Calculated properties

Compound; System; Method; Remark; TS Ir···C distance (bond cleavage) [Å]; r(C···O) of the newly forming bond in the transition structure [Å]; TS imaginary mode frequency with a frozen slab (absolute value) [cm-1]; net Bader charge on the adsorbate in the activated complex [e]; ΔZPE‡ (forward) [eV]
the reaction Ir(acac)(CO)2* + O* → Ir(acac)(CO)* + CO2* on Ir(111) precovered with 7.4 O per nm²; 1.61 nm² cell, acac: acetylacetonate; rev-vdW-DF2; the barrier may be too low, as DFT didn't follow the whole path; 3.05; 1.90; 386; -0.32; -0.05